Computed values

compound & system & functional & remark & result \\
\hline
amorphous Ta$_{2}$O$_{5}$ film surface with an areal OH density of 4.7/nm² & H2O adsorbed on a full inhibitor layer of bis(dimethylamino)dimethylsilane (bound by SiMe2(NMe2)2 + H* → SiC4H12N* + C2H7N; 3.1 per nm²), 1.27 nm² cell & transition-state theory on HSE06-D3(BJ)//r2SCAN+rVV10 & r2SCAN+rVV10 missed its lab check on layers' densities and losses; one patch of a glass that a learned potential made; the slab has a lower form & Arrhenius activation energy E$_{a}$,des for desorption of the intact molecule, T = 250 °C 0.53 eV; log10[k$_{des}$,mol (s⁻¹)] at 150 °C 9.8; log10[k$_{des}$,mol (s⁻¹)] at 250 °C 11.1; log10[k$_{des}$,mol (s⁻¹)] at 350 °C 11.9; log10[k$_{des}$,mol (s⁻¹)] at 450 °C 12.4 \\
clean (110) surface of tungsten & Mo(C6H6)2 adsorbed on a full inhibitor layer of bis(dimethylamino)dimethylsilane (bound by SiMe2(NMe2)2 → SiC4H12N* + C2H6N*; 1.3 per nm²), 1.48 nm² cell & transition-state theory on rev-vdW-DF2//r2SCAN+rVV10 & not checked against measurements; a structure isn't fully relaxed; with estimated vibrations & Arrhenius activation energy E$_{a}$,des for desorption of the intact molecule, T = 250 °C 0.39 eV; log10[k$_{des}$,mol (s⁻¹)] at 150 °C 11.8; log10[k$_{des}$,mol (s⁻¹)] at 250 °C 12.7 \\
hydroxylated monoclinic ZrO$_{2}$ (-111) surface with a bridging OH density of 4.5 nm⁻² & bis(ethylcyclopentadienyl)ruthenium adsorbed, 1.33 nm² cell & transition-state theory on r2SCAN+rVV10 & not checked against measurements & Arrhenius activation energy E$_{a}$,des for desorption of the intact molecule, T = 250 °C 0.97 eV; log10 of the desorption prefactor of the molecularly adsorbed species in s⁻¹ at 250 °C 17.8; log10[k$_{des}$,mol (s⁻¹)] at 150 °C 6.1; log10[k$_{des}$,mol (s⁻¹)] at 250 °C 8.4; log10[k$_{des}$,mol (s⁻¹)] at 350 °C 9.9; log10[k$_{des}$,mol (s⁻¹)] at 450 °C 10.9 \\
clean (0001) surface of ruthenium & HfCl4 adsorbed on a full inhibitor layer of HCOOH (bound by HCOOH → CHO2* + ½ H2; 7.6 per nm²), 1.57 nm² cell & transition-state theory on optB88-vdW//r2SCAN+rVV10 & not checked against measurements; with estimated vibrations & Arrhenius activation energy E$_{a}$,des for desorption of the intact molecule, T = 250 °C 0.80 eV; log10[k$_{des}$,mol (s⁻¹)] at 150 °C 8.1; log10[k$_{des}$,mol (s⁻¹)] at 250 °C 9.9; log10[k$_{des}$,mol (s⁻¹)] at 350 °C 11.1 \\
amorphous Al$_{2}$O$_{3}$ film surface with an areal OH density of 7.2/nm² & trimethylgallium adsorbed, 1.11 nm² cell & transition-state theory on rev-vdW-DF2//r2SCAN+rVV10 & not checked against measurements; includes a surface proton's move; one patch of a glass that a learned potential made; the slab has a lower form & Arrhenius activation energy E$_{a}$,des for desorption of the intact molecule, T = 250 °C 0.94 eV; log10[k$_{des}$,mol (s⁻¹)] at 150 °C 7.1; log10[k$_{des}$,mol (s⁻¹)] at 250 °C 9.3; log10[k$_{des}$,mol (s⁻¹)] at 350 °C 10.7; log10[k$_{des}$,mol (s⁻¹)] at 450 °C 11.7 \\
a-Si$_{3}$N$_{4}$ slab terminated by NH$_{2}$ (4.3 nm⁻²) and NH (4.3 nm⁻²) & tetrakis(dimethylamido)titanium adsorbed on a full inhibitor layer of acetic acid (bound by AcOH + NH2* → C2H3O2* + NH3; 4.3 per nm²), 1.16 nm² cell & transition-state theory on rev-vdW-DF2//r2SCAN+rVV10 & not checked against measurements; one patch of a glass that a learned potential made; the slab has a lower form; with estimated vibrations & Arrhenius activation energy E$_{a}$,des for desorption of the intact molecule, T = 250 °C 0.61 eV; log10[k$_{des}$,mol (s⁻¹)] at 150 °C 11.5; log10[k$_{des}$,mol (s⁻¹)] at 250 °C 12.9 \\
clean (110) surface of molybdenum & MoO2Cl2 adsorbed on a full inhibitor layer of thiophene (bound by thiophene → C4H4S*; 2.6 per nm²), 1.54 nm² cell & transition-state theory on rev-vdW-DF2//r2SCAN+rVV10 & not checked against measurements; with estimated vibrations & Arrhenius activation energy E$_{a}$,des for desorption of the intact molecule, T = 400 °C 1.78 eV; log10[k$_{des}$,mol (s⁻¹)] at 250 °C 1.0; log10[k$_{des}$,mol (s⁻¹)] at 400 °C 4.9; log10[k$_{des}$,mol (s⁻¹)] at 550 °C 7.3 \\
clean TiN(100) & bis(ethylcyclopentadienyl)ruthenium adsorbed on a full inhibitor layer of aniline (bound by aniline → C6H6N* + ½ H2; 4.5 per nm²), less one molecule per cell,, 1.78 nm² cell & transition-state theory on optB88-vdW//r2SCAN+rVV10 & not checked against measurements; its electronic state is in doubt; with estimated vibrations & Arrhenius activation energy E$_{a}$,des for desorption of the intact molecule, T = 250 °C 0.95 eV; log10[k$_{des}$,mol (s⁻¹)] at 150 °C 7.0; log10[k$_{des}$,mol (s⁻¹)] at 250 °C 9.1; log10[k$_{des}$,mol (s⁻¹)] at 350 °C 10.6 \\